Calculated properties

At the r2SCAN+rVV10 level, Ba₄In₂Te₂Se₅ (space group P4/mbm, no. 127) (at 300 K) shows an ω at 50% κph accumulation of 30 1/cm and an ω at 90% κph accumulation of 74 1/cm. At the r²SCAN level, K₃SmGa₃B₁₂S₁₂I (space group P6₃22, no. 182) shows a vibrational free energy at 50 K of 75 meV atom⁻¹, a vibrational free energy at 100 K of 71 meV atom⁻¹, a vibrational free energy at 200 K of 59 meV atom⁻¹, a vibrational free energy at 298 K of 39 meV atom⁻¹, a vibrational free energy at 600 K of -56 meV atom⁻¹ and a vibrational free energy at 1000 K of -236 meV atom⁻¹. At the r²SCAN level, CaY2ZrO6 (space group R3) (remark: signs depend on the cell's orientation) shows an electro-optical coefficient r11 of -1.30 pm/V, an electro-optical coefficient r33 of -0.98 pm/V, an electro-optical coefficient r13 of -0.90 pm/V, an electro-optical coefficient r51 of -0.46 pm/V, an electro-optical coefficient r41 of -0.10 pm/V and an electro-optical coefficient r22 of 0.08 pm/V. According to r²SCAN, Cu₄TiS₄ (space group I-42m, no. 121) has an orientation-averaged linear CTE (1000 K) of 14.0 ppm/K. According to r²SCAN, Ba₅Zn₂(BO₃)₄F₂ (space group C2/c, no. 15) (at 300 K) has an ω at 50% κph accumulation of 35 1/cm and an ω at 90% κph accumulation of 85 1/cm. According to r²SCAN, Ta (space group Im-3m) (at 600 K) has a force from third-order IFCs as % of that from second-order IFCs at classical thermal displacements of 17, a four-phonon percentage of the total scattering rate of heat-carrying phonons of 31 and a wave-like tunneling share of κL in percent of 0.00. According to r2SCAN+rVV10, As₂Te₂S (space group R-3m, no. 166) has a cell volume per atom of 25.6 A^3/atom. According to HSE06 with spin–orbit coupling, p-type conduction in Al₂SeS₂ (space group I4₁md, no. 109) has a thermopower S with 1e+18 carriers/cm³ at 900 K of 805 μV K⁻¹, a thermopower S with 1e+19 carriers/cm³ at 900 K of 607 μV K⁻¹, a thermopower S with 1e+20 carriers/cm³ at 900 K of 409 μV K⁻¹ and a thermopower S with 1e+21 carriers/cm³ at 900 K of 212 μV K⁻¹. At the r2SCAN with spin–orbit coupling level, n-type conduction in Ag₂InGaSe₄ (space group I-4, no. 82) (remark: The undoped crystal's own electrons and holes change the coefficient by 10 μV/K or more up to 10¹⁸ per cm³ at 900 K, and the second set's often at heavier doping and lower temperature too. Those values hang on the gap, and on giving electrons and holes the same relaxation time. r2SCAN usually makes a gap too narrow. HSE06 gives these bands a gap of 1.15 eV) shows a peak τ-scaled power factor σS²/τ at room temperature of 1.1 ×10¹⁰ W/(m K² s), a peak τ-scaled power factor σS²/τ at 600 K of 3.1 ×10¹⁰ W/(m K² s) and a peak τ-scaled power factor σS²/τ at 900 K of 5.6 ×10¹⁰ W/(m K² s). At the r²SCAN level, Ca₂MgRuO₆ (space group P2₁/c, no. 14) (at 600 K) shows a grain-interior phonon thermal conductivity parallel to a at 100 nm grain size of 2.3 W m⁻¹ K⁻¹, a κL along b in a single 100 nm grain of 2.3 W m⁻¹ K⁻¹ and a κL ∥ c (within one 100 nm grain) of 2.6 W m⁻¹ K⁻¹. At the r2SCAN+U level, BiCoIrO₆ (space group P4₂nm, no. 102) (at 300 K) shows a grain-interior phonon thermal conductivity parallel to a at 100 nm grain size of 6.4 W m⁻¹ K⁻¹, a κL along b in a single 100 nm grain of 6.4 W m⁻¹ K⁻¹ and a κL ∥ c (within one 100 nm grain) of 5.5 W m⁻¹ K⁻¹. At the HSE06 with spin–orbit coupling level, p-type conduction in Sr₇H₁₂Cl₂ (space group P-6, no. 174) shows a peak τ-scaled power factor σS²/τ at room temperature of 12 ×10¹⁰ W/(m K² s), a peak τ-scaled power factor σS²/τ at 600 K of 21 ×10¹⁰ W/(m K² s) and a peak τ-scaled power factor σS²/τ at 900 K of 28 ×10¹⁰ W/(m K² s). At the r²SCAN level, cesium cadmium nitrite (space group R3, no. 146) shows an rms thermal displacement of Cs atoms parallel to c at 298 K of 0.136 Å, a root mean square atomic displacement (Cs, ⊥ c, 298 K) of 0.139 Å, an rms thermal displacement of Cd atoms parallel to c at 298 K of 0.116 Å, a root mean square atomic displacement (Cd, ⊥ c, 298 K) of 0.122 Å, an rms thermal displacement of N atoms parallel to c at 298 K of 0.132 Å and a root mean square atomic displacement (N, ⊥ c, 298 K) of 0.134 Å. At the r²SCAN level, EuZnSbF (space group P4/nmm) (remark: without LO-TO splitting) shows an ω_max(Γ) of 254 1/cm. At the r²SCAN level, Zn₂SnSiN₄ (space group I-4, no. 82) shows a √⟨u²⟩ per Cartesian component for Zn at 298 K of 0.071 Å, a √⟨u²⟩ per Cartesian component for Sn at 298 K of 0.058 Å, a √⟨u²⟩ per Cartesian component for Si at 298 K of 0.055 Å and a √⟨u²⟩ per Cartesian component for N at 298 K of 0.065 Å. According to r²SCAN, TbNiC₂ (space group Amm2, no. 38) has a ρa(300 K) of 37 uOhm cm, a b-axis resistivity at room temperature of 94 uOhm cm and a resistivity parallel to c at room temperature of 140 uOhm cm.